crystal & space group & method & result \\
\hline
BiNbO4 & P-1 & the RPA on two polymorphs & RPA correction to the energy difference E − E$_{start}$ 0.0 meV atom⁻¹; energy with respect to the starting phase in the random-phase approximation 0.0 meV atom⁻¹ \\
Mg$_{2}$NbN$_{3}$ (magnesium niobium nitride) & #15 & the RPA on two polymorphs & RPA correction to the energy difference E − E$_{start}$ 0.0 meV atom⁻¹; energy with respect to the starting phase in the random-phase approximation 0.0 meV atom⁻¹; reduction in the energy above the starting structure due to the RPA correction 0.0 meV atom⁻¹ \\